{"formula": "stibnite Sb2S3", "case": "La substitutional on Sb (La(Sb)), 4c Wyckoff site, 6 S neighbors, mean distance 2.84 Å", "xc": "r2SCAN+rVV10", "nearest-neighbor La-S distance (charge state +2) [Å]": 2.86, "La dopant offset from the lattice site at q = +2 [Å]": 0.74, "nearest-neighbor La-S distance (charge state 0) [Å]": 2.90, "La dopant offset from the lattice site at q = 0 [Å]": 0.52, "nearest-neighbor La-S distance (charge state -2) [Å]": 2.89, "La dopant offset from the lattice site at q = -2 [Å]": 0.57}